First-principles data

At the DFT (LDA) level, BaSrZr₂O₆ (space group P4/mmm, #123) (under biaxial strain of +1.2% in the (001) plane) shows an electron band mass of 0.48 m_e. According to vdW-DF, InAlO3 (space group R3m) has an electron band mass of 0.22 m_e. According to r²SCAN+D3(BJ), CdZnGa4O8 (space group C2/m) has an electron band mass of 0.21 m_e. At the DFT-PBE level, Ca₂HfSnO₆ (space group Fm-3m, #225) (at 4.5 GPa) shows an electron band mass of 0.36 m_e. According to DFT-PBEsol, Zr₃HfO₈ (space group P-4m2, #115) (under biaxial strain of -1% in the (001) plane) has an electron band mass of 0.84 m_e. At the revTPSS level, Zn₃SiGe₂N₆ (space group C2/m, #12) (remark: doubtful) shows an electron band mass of 0.38 m_e. At the DFT-r2SCAN level, 27R-SiC ((0001) in-plane biaxial strain of +3%, no out-of-plane cell relaxation) shows an electron band mass of 0.38 m_e. When unstrained SiC (α, P63mc) is measured, the electron mass is 0.6 m_e (averaged effective mass). At the DFT-PBE level, InGa₂P₃ (space group R3, #146) (at 4.5 GPa) shows an electron band mass of 0.14 m_e. At the DFT (LDA) level, a freestanding sheet of Hf₂ZrS₂Se₄ (uniaxial strain of +0.75% in the sheet plane, transverse to the shortest primitive vector) (remark: doubtful) shows an electron band mass of 0.40 m_e. According to LDA (VWN), half-Heusler TaFeSb has an electron band mass of 0.34 m_e. At the DFT-r2SCAN level, MgSn₃Cd₂O₆ (space group P4mm, #99) shows an electron band mass of 1.19 m_e. According to GFN1-xTB (tight binding), a sheet of MoS2 has an electron band mass of 0.53 m_e. At the DFT-PBEsol level, β-Si3N4 (space group P63/m) shows an electron band mass of 0.49 m_e. Experiment gives Si3N4 (amorphous) an electron mass of 0.5 m_e (film, approximate value). According to DFT-r2SCAN, InGa₂P₂As (space group P3m1, #156) (at 6 GPa) has an electron band mass of 0.21 m_e. According to DFT-PBEsol, HfZrTi₂O₈ (space group Pm, #6) (uniaxial strain ∥ [001]: -1%) has an electron band mass of 0.97 m_e. According to DFT-PBEsol, GeSi₂ (space group P-3m1, #164) has an electron band mass of 0.27 m_e.